With r2SCAN, we obtain for the (103) surface of AgCuAl$_{2}$Se$_{4}$ (I$\bar{4}$2m) a surface energy σ of 0.41 J/m^2.